Computed values

| Compound | System | Functional | Remark | Result | experimental value |
|---|---|---|---|---|---|
| a-Si0.7Al0.3O1.85 gate dielectric on 4H-SiC | - | r²SCAN with hybrid band edges | a learned potential made the glass; this method failed a lab check: barrier for electrons | electron barrier 2.415 eV | - |
| Sb contact on diamond(100) | - | r²SCAN with HSE06 band edges | this method failed its lab check | electron barrier 4.34 eV; hole barrier 0.96 eV | - |
| Fm-3m TbAs(100) on Fd-3m MgAl2O4(100) | - | r²SCAN+rVV10 with HSE06 band edges | this method failed a lab check: a barrier's change between two metals on one substrate; 4f levels left out | electron barrier 2.86 eV; hole barrier 4.41 eV | - |
| perovskite Ti3AlC(100) contact on hexagonal MoTe2(0001) | - | r²SCAN+rVV10 with HSE06 band edges | this method failed a lab check: a barrier's change between two metals on one substrate | electron barrier 0.28 eV; hole barrier 0.92 eV | - |
| PdSn3 contact on InAlAs2(001) | - | r²SCAN with HSE06 band edges | this method failed its lab check | electron barrier 0.73 eV; hole barrier 0.63 eV | - |
| tetragonal TaP(101) contact on cubic MnO(100) | - | r²SCAN+rVV10 with HSE06 band edges | this method failed a lab check: a barrier's change between two metals on one substrate | electron barrier 1.27 eV; hole barrier 1.74 eV | - |
| orthorhombic Co2Si(001) contact on α-AlAsO4(01-12) | - | r²SCAN+rVV10 with HSE06 band edges | this method failed a lab check: a barrier's change between two metals on one substrate | electron barrier 1.59 eV; hole barrier 4.65 eV | - |
| H as an interstitial at the interface of TiSi(010) on Si(110) | 1.59×10¹⁴ per cm² | HSE06 | an idealized interface; the same calculation in r2SCAN failed its lab check | electron barrier 0.50 eV; hole barrier 0.65 eV | - |
| Hf contact on BeTe(001) | - | r²SCAN with HSE06 band edges | this method failed a lab check: a barrier's change between two contacts on one III–V crystal; this method failed a lab check: a barrier's change between two nitrides or other such compounds on Si or Ge | electron barrier 1.02 eV; hole barrier 1.39 eV | - |
| Ta3Au contact on β-Ga2O3(001) | - | r²SCAN with HSE06 band edges | this method failed its lab check | electron barrier 0.00 eV; hole barrier 4.18 eV | - |
| Pd2B contact on 4H-SiC(000-1) | - | r²SCAN with HSE06 band edges | this method failed its lab check | electron barrier 0.72 eV; hole barrier 2.41 eV | - |
| Ru2Si contact on ZnO(0001) | - | r²SCAN with HSE06 band edges | this method failed its lab check | electron barrier -0.55 eV; hole barrier 3.05 eV | - |
| cubic RuAl(110) contact on monoclinic VS4(11-1) | - | r²SCAN+rVV10 with HSE06 band edges | this method failed a lab check: a barrier's change between two metals on one substrate | electron barrier 1.00 eV; hole barrier 0.56 eV | - |
| YB12 contact on AlGaN2(10-10) | - | r²SCAN with HSE06 band edges | this method failed its lab check | electron barrier 1.66 eV; hole barrier 2.52 eV | - |
| Au contact on β-Ga2O3(100) | - | r²SCAN with HSE06 band edges | this method failed its lab check | electron barrier 0.82 eV; hole barrier 3.37 eV | Au on Ga2O3 (β): Schottky barrier for electrons = 1.38 eV (I-V) |
| Mo3Ge contact on Cd2SeTe(110) | - | r²SCAN with HSE06 band edges | this method failed its lab check | electron barrier -0.12 eV; hole barrier 1.21 eV | - |